First-principles data

| crystal | symmetry | case | method | result |
|---|---|---|---|---|
| triclinic Ba6Mo5O23B | P-1 | - | r²SCAN+U | enthalpy of formation -2.64 eV atom⁻¹ |
| triclinic Bi8Ti16O43 (bismuth titanium oxide) | P1 | - | r2SCAN meta-GGA | total magnetic moment per atom 0.00 μB per atom |
| orthorhombic ordered K0.75Na0.25LaO2 | Pmm2 | - | r2SCAN meta-GGA | enthalpy of formation -2.85 eV atom⁻¹ |
| NiCu2AgAuAl2 | P4/nmm | (001) surface, slab: large | BEEF-vdW, on RPBE's structures | E_ads(O) from BEEF-vdW 1.72 eV |
| cubic Li-Ni-Ga compound Li2NiGa | F-43m | - | DFT (PBEsol) | enthalpy of formation -0.28 eV atom⁻¹ |
| monoclinic Ba24Sb7HB8O24 | Cm | - | HSEsol | volume per atom 23.8 A^3/atom |
| trigonal Th8C4O | P3m1 | - | r2SCAN meta-GGA | largest site-resolved magnetic moment 0.11 μB; magnetization 0.00 T; magnitude of the spin polarisation P at the Fermi energy 0.00 % |
| triclinic ZnHf3V8O24 (zinc hafnium vanadium oxide) | P-1 | - | HSE06 hybrid DFT | enthalpy of formation -2.74 eV atom⁻¹ |